Computed values

Within one-shot HSE06 on r²SCAN+rVV10 orbitals and geometries, a slab model of the tetragonal Hf<sub>0.5</sub>Zr<sub>0.5</sub>O<sub>2</sub> (101) surface (P42/nmc, free-standing, 6 cation layers) (indices on the 3.6×3.6×5.2 Å cell, Hf/Zr in alternate planes, no passivation, 2 In_Hf and 1 V_O per 45 Å² supercell, dopants directly beneath the surface cation layer) (remark: the same calculation in r2SCAN+rVV10 missed its lab check; the doped film is only metastable; the doped film is only metastable with the dopants in the middle; includes a rearrangement of a face with the dopants in the middle) is found to have an energy change on moving In from the film's middle to the site, negative if favorable of -0.441 eV per In.